DFT-r2SCAN run on Zr2ON2 in P1 finished: DOS effective mass m_d* of the conduction band = 0.71 m0, effective DOS N_c (T = 300 K) = 1.5e+19 cm⁻³, E_CB2 − E_CB1 = 0.63 eV, hole eff. mass = 1.7 m0, valence band DOS mass = 2.7 m0, N_v at 300 K = 1.1e+20 cm⁻³
r²SCAN+U run on ZnMo8O10 in I4_1 finished: DOS effective mass m_d* of the conduction band = 13 m0, effective DOS N_c (T = 300 K) = 1.1e+21 cm⁻³, separation between the lowest conduction band and the next one of the same spin = 0.00 eV, hole eff. mass = 1.0 m0, valence band DOS mass = 3.9 m0, N_v at 300 K = 1.9e+20 cm⁻³
DFT-r2SCAN run on LaAg5Cl8 in I-4 finished: DOS effective mass m_d* of the conduction band = 0.36 m0, effective DOS N_c (T = 300 K) = 5.3e+18 cm⁻³, E_CB2 − E_CB1 = 0.66 eV, hole eff. mass = 2.1 m0, valence band DOS mass = 4.2 m0, N_v at 300 K = 2.2e+20 cm⁻³
r²SCAN+rVV10 run on Tl4HgCl4 in I4/m finished: DOS effective mass m_d* of the conduction band = 3.2 m0, effective DOS N_c (T = 300 K) = 1.4e+20 cm⁻³, E_CB2 − E_CB1 = 0.00 eV, hole eff. mass = 0.50 m0, valence band DOS mass = 0.78 m0, N_v at 300 K = 1.7e+19 cm⁻³
r²SCAN+rVV10 run on Tl2InBr5 in I4mm finished: DOS effective mass m_d* of the conduction band = 0.53 m0, effective DOS N_c (T = 300 K) = 9.8e+18 cm⁻³, E_CB2 − E_CB1 = 2.05 eV, hole eff. mass = 2.7 m0, valence band DOS mass = 8.4 m0, N_v at 300 K = 6.1e+20 cm⁻³
DFT-r2SCAN run on Cs2CdZn2O4 in C2/m finished: DOS effective mass m_d* of the conduction band = 0.36 m0, effective DOS N_c (T = 300 K) = 5.3e+18 cm⁻³, E_CB2 − E_CB1 = 2.15 eV, hole eff. mass = 2.5 m0, valence band DOS mass = 4.8 m0, N_v at 300 K = 2.6e+20 cm⁻³
r²SCAN+rVV10 run on C21H14N2OS in P-1 finished: DOS effective mass m_d* of the conduction band = 7.5 m0, effective DOS N_c (T = 300 K) = 5.1e+20 cm⁻³, E_CB2 − E_CB1 = 0.14 eV, hole eff. mass = 7.9 m0, valence band DOS mass = 5.3 m0, N_v at 300 K = 3.1e+20 cm⁻³
r²SCAN+rVV10 run on C13H18N4O2 in P-1 finished: DOS effective mass m_d* of the conduction band = 9.1 m0, effective DOS N_c (T = 300 K) = 6.9e+20 cm⁻³, E_CB2 − E_CB1 = 0.00 eV, hole eff. mass = 3.9 m0, valence band DOS mass = 9.5 m0, N_v at 300 K = 7.4e+20 cm⁻³
DFT-r2SCAN run on YbY2S4 in I-42d finished: DOS effective mass m_d* of the conduction band = 0.83 m0, effective DOS N_c (T = 300 K) = 1.9e+19 cm⁻³, E_CB2 − E_CB1 = 0.00 eV, valence band DOS mass = 48 m0, N_v at 300 K = 8.3e+21 cm⁻³, valence-band separation E_v1 − E_v2 = 0.00 eV
DFT-r2SCAN run on CaSnO3 (calcium stannate) in R-3 finished: DOS effective mass m_d* of the conduction band = 0.39 m0, effective DOS N_c (T = 300 K) = 6.2e+18 cm⁻³, E_CB2 − E_CB1 = 3.25 eV, hole eff. mass = 3.6 m0, valence band DOS mass = 17 m0, N_v at 300 K = 1.7e+21 cm⁻³
r²SCAN+rVV10 run on BaSrMnS3 in Cmcm finished: DOS effective mass m_d* of the conduction band = 0.63 m0, effective DOS N_c (T = 300 K) = 1.3e+19 cm⁻³, separation between the lowest conduction band and the next one of the same spin = 0.35 eV, hole eff. mass = 3.3 m0, valence band DOS mass = 5.4 m0, N_v at 300 K = 3.2e+20 cm⁻³
DFT-r2SCAN run on AcBiCd2O6 in R3 finished: DOS effective mass m_d* of the conduction band = 0.29 m0, effective DOS N_c (T = 300 K) = 4e+18 cm⁻³, E_CB2 − E_CB1 = 3.33 eV, hole eff. mass = 4.7 m0, valence band DOS mass = 12 m0, N_v at 300 K = 1.1e+21 cm⁻³
DFT-r2SCAN run on half-Heusler ZrPdSn finished: DOS effective mass m_d* of the conduction band = 1.5 m0, effective DOS N_c (T = 300 K) = 4.8e+19 cm⁻³, E_CB2 − E_CB1 = 0.90 eV, hole eff. mass = 0.76 m0, valence band DOS mass = 2.6 m0, N_v at 300 K = 1e+20 cm⁻³
DFT-r2SCAN run on Li4CuNpO6 in C2 finished: DOS effective mass m_d* of the conduction band = 10 m0, effective DOS N_c (T = 300 K) = 8.3e+20 cm⁻³, separation between the lowest conduction band and the next one of the same spin = 0.85 eV, hole eff. mass = 13 m0, valence band DOS mass = 8.9 m0, N_v at 300 K = 6.6e+20 cm⁻³
r²SCAN+rVV10 run on CsPdScCl6 in P312 finished: DOS effective mass m_d* of the conduction band = 8.8 m0, effective DOS N_c (T = 300 K) = 6.5e+20 cm⁻³, separation between the lowest conduction band and the next one of the same spin = 0.01 eV, ΔE from CBM to opposite-spin CBM = 1.72 eV, hole eff. mass = 11 m0, valence band DOS mass = 8.8 m0
r²SCAN+rVV10 run on C22H20CoN6O10 in P-1 finished: DOS effective mass m_d* of the conduction band = 2.4 m0, effective DOS N_c (T = 300 K) = 9.4e+19 cm⁻³, separation between the lowest conduction band and the next one of the same spin = 0.34 eV, ΔE from CBM to opposite-spin CBM = 0.00 eV, hole eff. mass = 35 m0, valence band DOS mass = 8.4 m0
r²SCAN+rVV10 run on C14H12Co3N2O12 in P-1 finished: DOS effective mass m_d* of the conduction band = 3.1 m0, effective DOS N_c (T = 300 K) = 1.3e+20 cm⁻³, separation between the lowest conduction band and the next one of the same spin = 0.11 eV, ΔE from CBM to opposite-spin CBM = 0.32 eV, valence band DOS mass = 12 m0, N_v at 300 K = 9.8e+20 cm⁻³
DFT-r2SCAN run on double perovskite LiLa2SbO6 finished: DOS effective mass m_d* of the conduction band = 1.2 m0, effective DOS N_c (T = 300 K) = 3.1e+19 cm⁻³, E_CB2 − E_CB1 = 0.34 eV, hole eff. mass = 4.0 m0, valence band DOS mass = 5.8 m0, N_v at 300 K = 3.5e+20 cm⁻³
r²SCAN+rVV10 run on MgCdTeSe in R3m finished: DOS effective mass m_d* of the conduction band = 0.16 m0, effective DOS N_c (T = 300 K) = 1.7e+18 cm⁻³, E_CB2 − E_CB1 = 1.38 eV, hole eff. mass = 0.65 m0, valence band DOS mass = 1.7 m0, N_v at 300 K = 5.5e+19 cm⁻³
r²SCAN+rVV10 run on In3AsS3 in Cm finished: DOS effective mass m_d* of the conduction band = 0.15 m0, effective DOS N_c (T = 300 K) = 1.4e+18 cm⁻³, E_CB2 − E_CB1 = 1.01 eV, hole eff. mass = 0.80 m0, valence band DOS mass = 2.4 m0, N_v at 300 K = 9.5e+19 cm⁻³
r²SCAN+U+rVV10 run on CdMnH2Cl8 in C2/m finished: DOS effective mass m_d* of the conduction band = 3.9 m0, effective DOS N_c (T = 300 K) = 2e+20 cm⁻³, separation between the lowest conduction band and the next one of the same spin = 0.39 eV, ΔE from CBM to opposite-spin CBM = 1.70 eV, hole eff. mass = 5.2 m0, valence band DOS mass = 7.5 m0
DFT-r2SCAN run on Ba4Y2Cu6O13 in Fmmm finished: DOS effective mass m_d* of the conduction band = 1.5 m0, effective DOS N_c (T = 300 K) = 4.4e+19 cm⁻³, separation between the lowest conduction band and the next one of the same spin = 0.00 eV, hole eff. mass = 0.66 m0, valence band DOS mass = 2.8 m0, N_v at 300 K = 1.2e+20 cm⁻³
r²SCAN+rVV10 run on Pr3CCl5 in C2/c finished: DOS effective mass m_d* of the conduction band = 5.6 m0, effective DOS N_c (T = 300 K) = 3.4e+20 cm⁻³, E_CB2 − E_CB1 = 0.00 eV, hole eff. mass = 10 m0, valence band DOS mass = 8.2 m0, N_v at 300 K = 5.9e+20 cm⁻³
r²SCAN+rVV10 run on C3H5CdNO2S in P212121 finished: DOS effective mass m_d* of the conduction band = 1.6 m0, effective DOS N_c (T = 300 K) = 5e+19 cm⁻³, E_CB2 − E_CB1 = 0.22 eV, hole eff. mass = 1.3 m0, valence band DOS mass = 2.4 m0, N_v at 300 K = 9.6e+19 cm⁻³